Calculated properties

- BaMo3O10 (barium trimolybdate) in P21/c, no. 14, La_Ba center: r2SCAN with HSE06 band edges (remark: further charges may be stable) number of unpaired electrons (q = +1) 0.00, number of unpaired electrons (q = 0) 1
- Sr3Al3Ge2SbO14 in P321, Si on Al's site: r2SCAN with HSE06 band edges number of unpaired electrons (q = +1) 0.00, number of unpaired electrons (q = 0) 1, number of unpaired electrons (q = -1) 0.00
- SrThBr6 in Pmma, no. 51, Sr_i center: r2SCAN+rVV10 with HSE06 band edges (remark: further charges may be stable) number of unpaired electrons (q = +2) 0.00, number of unpaired electrons (q = +1) 1
- Ca5ZnO6 in C2/m, Zn on Ca's site, site 4g at 0 0.34 0: r2SCAN with HSE06 band edges (remark: further charges may be stable) number of unpaired electrons (q = +1) 1, number of unpaired electrons (q = 0) 0.00
- Nd(IO3)3 (neodymium(III) iodate) in P21/c, no. 14, O_i center: r2SCAN with HSE06 band edges number of unpaired electrons (q = +2) 2, number of unpaired electrons (q = +1) 1, number of unpaired electrons (q = 0) 0.00, number of unpaired electrons (q = -2) 0.00
- CdSiAsP in I212121, no. 24, Vac_Si center: r2SCAN with HSE06 band edges (remark: further charges may be stable) number of unpaired electrons (q = +2) 0.00, number of unpaired electrons (q = +1) 1, number of unpaired electrons (q = 0) 0.00, number of unpaired electrons (q = -3) 1, number of unpaired electrons (q = -4) 0.00
- Sr6SeS5 in C2/m, no. 12, F_S center, 4h position, fractional coordinates 0, 0.17, 0.5: r2SCAN+rVV10 with HSE06 band edges number of unpaired electrons (q = +1) 0.00, number of unpaired electrons (q = 0) 1
- PbIBr in Pnma, Te on I's site: r2SCAN+rVV10 with HSE06 band edges (remark: further charges may be stable) number of unpaired electrons (q = +3) 0.00, number of unpaired electrons (q = 0) 1, number of unpaired electrons (q = -1) 0.00
- orthorhombic Sr2ScGaO5, Li_Sr center: r2SCAN with HSE06 band edges (remark: further charges may be stable) number of unpaired electrons (q = 0) 1, number of unpaired electrons (q = -1) 0.00
- α-dibismuth trimolybdenum dodecaoxide, F_O center, site multiplicity 4, Wyckoff letter e, coordinates 0.38 0.21 0.43: r2SCAN with HSE06 band edges (remark: further charges may be stable) number of unpaired electrons (q = +1) 0.00, number of unpaired electrons (q = 0) 1
- Cu2HfTe2Se in C2/m, interstitial H: r2SCAN with HSE06 band edges number of unpaired electrons (q = +1) 0.00, number of unpaired electrons (q = 0) 1, number of unpaired electrons (q = -1) 0.00
- BPS4 (boron thiophosphate) in I222, no. 23, Vac_S center: r2SCAN+rVV10 with HSE06 band edges (remark: further charges may be stable) number of unpaired electrons (q = +1) 1, number of unpaired electrons (q = 0) 0.00